Calculated properties

[r2SCAN+rVV10] 3R beta-CuCNS in R3m, substitutional Te on the Cu site, 1 of 8 replaced: net magnetic moment of the simulation cell (spin only) = 1 μ_B